Computed values

Q: What does r2SCAN give for SrMg$_{2}$InSn (space group I4mm, No. 107) (+5.4% shear strain between [110] and [001]) (remark: without LO-TO splitting)?
A: The maximum zone-center phonon frequency (no LO-TO splitting) is 237 cm-1.

Q: What does HSE06 give for NiCuTe (space group P4/nmm)?
A: The lowest q = 0 optical phonon frequency ν$_{opt}$ (minus sign if imaginary) is 74.13 cm-1.

Q: What does GFN1-xTB (tight binding) give for HfTi3C2N2 (space group P4/mmm) (remark: without LO-TO splitting)?
A: The maximum zone-center phonon frequency (no LO-TO splitting) is 721 cm-1.

Q: What does PBEsol give for Ba3In2O6 (space group I4/mmm)?
A: The static dielectric constant is 28.6.